Simulation summary

Crystal & Symmetry & Case & Theory & Remark & Result \\
\hline
α-quartz SiO2 & P3221 & B on Si's site next to P on Si's site, charge 0, C1 symmetry, local vibrational mode: the 2nd highest of 6 & r2SCAN & its lab check passed, but had no case like this & ν_harm 1321 cm^-1; ω_harm (defect B: ¹¹B → ¹⁰B) 1353 cm^-1 \\
amorphous InGaZnO4 (cooled at 270 K/ps) & - & Zn atom (bonded to 4 O; 3.61 Å from the defect) at an O vacancy holding one H (charge -1; as H on metal; the missing O was bonded to 1 In and 3 Zn; nearest metals In at 1.6 Å, In at 1.8 Å, Zn at 2.0 Å, Zn at 3.6 Å and In at 3.9 Å) & HSE06 on r²SCAN geometries & such values missed their lab check; a learned potential made the glass; metals trap two of the electrons, and in HSE06 such forms are almost never as stable as charge +1; includes a lasting rearrangement of the glass & ⁶⁷Zn quadrupolar coupling constant C_Q 42.5 MHz \\